## amorphous phase of In-Ga-Zn-O with 2:1:1 cation stoichiometry, Zn atom (bonded to 4 O; 3.73 Å from the defect) at an O vacancy (charge 0; the missing O was bonded to 1 In, 1 Ga and 1 Zn; nearest metals Zn at 1.5 Å, Ga at 1.7 Å, In at 2.1 Å, Ga at 2.9 Å and Zn at 3.5 Å)
HSE06 on r2SCAN geometries results
remark: such values missed their lab check; a learned potential made the glass
quadrupole coupling C_Q of ⁶⁷Zn: 28.2 MHz

## Ag, H_{i} defect, at the energy minimum of the migration path
GGA-PBEsol results
remark: a rival form or path lies close; this method missed its lab check
isotropic principal value of the elastic dipole (positive if it expands the crystal): 2.1 eV

## alpha-Al2O3 (space group R-3c), Ta on Al's site
r2SCAN with HSE06 band edges results
remark: spin-orbit coupling matters here, and is left out; less sure for a partly filled d or f shell; a charge may not be stable; the host's gap may be too narrow
transition level above valence band (-1/-2): 7.86 eV
transition level below conduction band (-1/-2): 0.25 eV

## gaseous Al2Cu2(OtBu)8, from the crystal with space group P-1, 1 formula unit per primitive cell
rev-vdW-DF2 results
remark: the crystal's bond lengths may be wrong, to judge by measurements
dipole moment: 0.00 D
mean Al-O bond length: 1.774 Å
mean Cu-O bond length: 1.883 Å
mean Cu-Cu bond length: 2.612 Å

## Si(GeH3)3-H + HF (Si-H cleavage in water, SiGe cluster model), 3 additional explicit H₂O, etchant at 1 mol L⁻¹, associative reaction path
r2SCAN-D4/SMD//B3LYP-D4 results
remark: this method missed its lab check
Gibbs energy of the reactant complex relative to the separated reactants (25 °C): 28.5 kJ/mol
Gibbs energy of the intermediate relative to the separated reactants (adduct, 25 °C): 81.5 kJ/mol
Gibbs energy of the second transition state relative to the separated reactants (Si-H breaks and H transfer, 25 °C): 73.7 kJ/mol
Gibbs energy of the product complex relative to the separated reactants (25 °C): -19.8 kJ/mol

## the first transition state in the aqueous cleavage of the Si-N bond of Si(NH2)2F-NHSiH3 (a cluster model of silicon nitride) by H3PO4 with H3O⁺, 3 further explicit waters, etchant at 1 mol/L, its parts already together, associative path; at this point: Si-O forms
ωB97M-V/SMD//B3LYP-D4 results
Si-N Wiberg bond order (bond to the leaving group): 0.83
intrinsic atomic orbital charge on the central Si: 1.89 e
intrinsic atomic orbital charge on the leaving N: -1.20 e
Si-O Wiberg bond order (forming bond): 0.06

## NbP (space group I41md), freestanding [110]-oriented nanowire, 0.93 nm in diameter,, 20 atoms per unit cell, composition Nb10P10
RPBE on rescaled r2SCAN geometries results
remark: not checked against measurements; partly reconstructed from the ideal cut
excess energy over the bulk crystal (0 K): 0.823 eV/atom
excess energy per nominal surface area (0 K): 1.89 J/m²

## the gas-phase dissociation GeHFCl⁺ → GeFCl⁺ + H
ωB97M-V//ωB97X-D3(BJ) results
remark: not checked against measurements
dissociation energy at 0 K: 3.32 eV